Compound & Symmetry & System & Theory & Remark & Result \\
\hline
Ca$_2$MgF$_6$ & Immm & - & PBEsol & doubtful & hole mass (harmonic mean over directions) 2.098 m_e \\
delafossite AgTaN$_2$ & - & +1% biaxial strain in the (11-20) plane & PBEsol & - & hole mass (harmonic mean over directions) 0.328 m_e \\
rubidium auride & Pm$\bar{3}$m & - & PBE & - & hole mass (harmonic mean over directions) 0.210 m_e \\
h-BN & P63/mmc & -4.5% biaxial strain in the (0001) plane, other dimensions held & PBE+rVV10L & doubtful & hole mass (harmonic mean over directions) 0.865 m_e \\
ordered Sn$_{0.125}$Si$_{0.875}$C & P3m1 & - & GFN1-xTB (tight binding) & - & hole mass (harmonic mean over directions) 1.800 m_e \\
ordered Si$_{0.5}$Ge$_{0.5}$ & I$\bar{4}$m2 & -2.4% biaxial strain in the (001) plane & RPBE & - & hole mass (harmonic mean over directions) 0.134 m_e; energy relative to the unstrained cell 11.98 meV/atom; mean in-plane stress, positive in tension -3.641 GPa \\
Ge2SSe & P21/m & +3.6% biaxial strain in the (001) plane & PW91 & doubtful & hole mass (harmonic mean over directions) 0.587 m_e \\
InPS$_4$ & I$\bar{4}$ & at 2 GPa & PBEsol+D3(BJ) & - & hole mass (harmonic mean over directions) 0.773 m_e \\
Hf3ZrO8 & Amm2 & +1.6% uniaxial strain along [100] & r2SCAN+rVV10 & doubtful & hole mass (harmonic mean over directions) 1.196 m_e \\
MgSn3O4 & Pm & at 2 GPa & PBE & - & hole mass (harmonic mean over directions) 1.713 m_e \\
ordered Ga$_{0.8}$Al$_{0.2}$P$_{0.8}$As$_{0.2}$ & Imm2 & - & PBEsol & - & hole mass (harmonic mean over directions) 0.211 m_e \\
MgLaLuO4 & I4mm & at 1.5 GPa & PBEsol & doubtful & hole mass (harmonic mean over directions) 2.171 m_e \\
ScIn$_3$O$_6$ & R3 & - & r2SCAN+rVV10 & doubtful & hole mass (harmonic mean over directions) 1.994 m_e \\
PbSi$_7$C$_8$ & Pm & - & PBEsol & - & hole mass (harmonic mean over directions) 0.611 m_e; shear modulus (Hill average) 155.3 GPa; Young's modulus (Hill average) 370.8 GPa; Poisson's ratio (Hill average) 0.193; longitudinal speed of sound in a polycrystal 9.374 km/s \\
K$_2$PdC$_2$ & P$\bar{3}$m1 & - & WC & doubtful & hole mass (harmonic mean over directions) 0.746 m_e \\
Ge4SSe3 & Pm & +1% uniaxial strain along [001], other dimensions held & rev-vdW-DF2 & doubtful & hole mass (harmonic mean over directions) 0.472 m_e \\
YSc$_4$GaN$_6$ & Cm & on the lattice of YSc4InN6 & PBEsol & doubtful: the gap is so narrow that the bands may be inverted & hole mass (harmonic mean over directions) 0.388 m_e \\
Mo2SSe2Te & P21/m & +1.2% biaxial strain in the (001) plane & LAK & - & hole mass (harmonic mean over directions) 0.986 m_e \\
SrPbSbI & Pmm2 & on the lattice of SrPbAsI & PBE+D3(BJ) & - & hole mass (harmonic mean over directions) 0.650 m_e \\
CoRh2O4 & Fd-3m & - & PBEsol+U & doubtful & hole mass (harmonic mean over directions) 2.821 m_e \\
AlBa2NbO6 & P4/mmm & - & r²SCAN & doubtful & hole mass (harmonic mean over directions) 1.445 m_e \\
Hf$_3$Ge$_3$N$_8$ & R3 & - & PBEsol & - & hole mass (harmonic mean over directions) 1.379 m_e \\
rhombohedral lithium metaniobate & R3c & at 6 GPa & LDA & doubtful & hole mass (harmonic mean over directions) 1.688 m_e \\
CsPbI3 & Pm-3m & at 2 GPa & PBE+D3(BJ) & - & hole mass (harmonic mean over directions) 0.079 m_e \\
Ba3SnI8 & P3m1 & - & rev-vdW-DF2 & - & hole mass (harmonic mean over directions) 2.063 m_e \\
Ge3Si3N8 & C2 & +3% shear strain between [010] and [001] & LDA & doubtful & hole mass (harmonic mean over directions) 1.263 m_e \\
ordered Ba$_{0.5}$Sr$_{0.5}$Zr$_{0.5}$Ti$_{0.5}$O$_3$ & Pmmm & - & PBE & - & hole mass (harmonic mean over directions) 1.285 m_e \\
SrPbZr2O6 & Amm2 & - & BLYP & - & hole mass (harmonic mean over directions) 0.740 m_e \\
BiIn$_3$O$_6$ & R3 & +2% biaxial strain in the (0001) plane, other dimensions held & LDA & - & hole mass (harmonic mean over directions) 2.420 m_e; energy relative to the unstrained cell 13.09 meV/atom; mean in-plane stress, positive in tension 7.536 GPa \\
YScBN$_3$ & Imm2 & - & rSCAN & - & hole mass (harmonic mean over directions) 1.200 m_e \\
Si2CO6 & C222 & - & LDA & doubtful & hole mass (harmonic mean over directions) 2.302 m_e \\
PbZnSe$_2$ & P3m1 & at 2 GPa & PBE & - & hole mass (harmonic mean over directions) 0.444 m_e \\